Computed values

Task: estimate the DFT-r2SCAN result for Ir2PtPd2Ni3Si4 (No. 6) (remark: doubtful: it includes the strain energy of another functional's geometry).
Answer: ΔE_mix vs. Pm Pt3Pd2Ni3Si4 and Pm Ir3Pd2Ni3Si4 -9.959 meV per atom

Q: What does PET-OMat-S (machine-learned potential) give for a Na_Cd center in CaCdF4 (No. 123) (1 of 4 replaced)?
A: The substitution energy E_sub is 1.27 eV.